DFT results

compound & space group & case & method & remark & ΔE_f [eV per atom] \\
\hline
Sr2TiTaO6 & I4/m, No. 87 & - & DFT-PBE & doubtful & -3.11 \\
PbSn & R-3m, No. 166 & initial space group R3m & DFT-PBEsol & - & 0.12 \\
GeSb2Te4 & - & sheet & RPBE+SOC & - & -0.11 \\
WReO6 & P4/mmm, No. 123 & - & DFT-r2SCAN & doubtful: it includes the strain energy of another functional's geometry & -1.97 \\
Cd2Zn2S3Se & P3m1 & - & DFT-PBEsol & - & -0.66 \\
Li5CoOF5 & Cmmm, No. 65 & - & PBE+U & - & -2.84 \\
Ba2MnCrO6 & P4/mmm, No. 123 & - & DFT-PBEsol & not the ground state & -2.33 \\
ZnCdSn2O4 & Amm2, No. 38 & - & MACE-MPA-0 (machine-learned potential) & - & -1.20 \\
Ge3Si & P3m1, No. 156 & - & DFT-PBEsol & - & 0.02 \\
anti-Ruddlesden-Popper Ca4Sb2O & I4/mmm & - & PBE+D3 & doubtful: it includes the strain energy of another functional's geometry & -1.69 \\
ZnGe2SnO5 & P3m1, No. 156 & - & rVV10 & - & -1.26 \\
AlTaO4 & C2/m & - & r2SCAN+rVV10 & doubtful: it includes the strain energy of another functional's geometry & -3.28 \\
AgCu3Se2 & R-3m, No. 166 & - & DFT-PBE & - & 0.00 \\
Zr2TaNbN4 & P-6m2, No. 187 & - & DFT-PBE & - & -1.40 \\
Zn5Se2Te3 & Cm & - & DFT-PBE & - & -0.55 \\
CrNiFe4O8 & Imm2 & - & PBE+U & - & -1.62 \\
NbW3Si8 & Immm, No. 71 & - & PET-OMat-S (machine-learned potential) & - & -0.36 \\
CoPd & P3m1 & - & DFT-r2SCAN & doubtful: it includes the strain energy of another functional's geometry & 0.04 \\
VHf2S2Se4 & C2/m, No. 12 & - & PBE+D3(BJ) & doubtful: a missing or small moment may come from starting with too little spin, or none & -1.15 \\
HfTaNbN3 & Imm2, No. 44 & - & DFT-PBE & - & -1.24 \\
Ba3SrTaNbS9 & P3m1, No. 156 & - & DFT-PBEsol & - & -1.54 \\
TaNb4P5 & P-6m2, No. 187 & - & DFT-PBEsol & - & -1.08 \\
PbCaRu2O6 & I-42m, No. 121 & - & WC & doubtful: it includes the strain energy of another functional's geometry & -1.43 \\
MoCo2B4 & Immm, No. 71 & - & DFT (LDA) & doubtful: it includes the strain energy of another functional's geometry & -0.46 \\